First-principles data

- amorphous SiO₂ surface carrying 4.1 × 10¹⁴ OH/cm², band of the rock of CH3 bonded to N (mixed with the antisymmetric deformation of CH3 bonded to N; the highest in wavenumber of 4 such; one mode per cell) at the reacting site after the step O-H* + O-Hf(C5H5)(NMe2)2* → (O)2Hf(C5H5)(NMe2)* + HNMe2 (earlier: HfCp(NMe2)3 binds at O-H and loses NMe2 as HNMe2), 1.5 nm² cell: r²SCAN+rVV10 (remark: one small patch, and a learned potential made the glass; the product may have lower forms) share of the assigned vibration in the band 72 %